DFT results

GLLB-SC gives the (001) surface of RbAuBr4 (space group P21/c) (17.5 Å film) a computed Eg^dir of 2.592 eV. DFT-HSE06 gives neutral Vac_V (site 1 of 2) in HfNb3V2N6 (space group P3m1, no. 156) (48-atom cell, from the pure elements) (remark: doubtful: it includes the strain energy of another functional's geometry) an E_f of 3.67 eV. r2SCAN+rVV10 predicts that the (010) surface of BaHOBr (space group Pnma) (6.5 Å film) has an ionisation energy of 6.01 eV. DFT-PBEsol predicts that a (110)-oriented surface of TaNbCrFe (space group P4mm, no. 99) (4.3 Å film) has a DOS within ~0.2 eV of EF of 1.287 states/eV per atom, a spin polarization near the Fermi level of -18.61 % and a maximum spin magnetic moment on a single atom of 1.097 μB.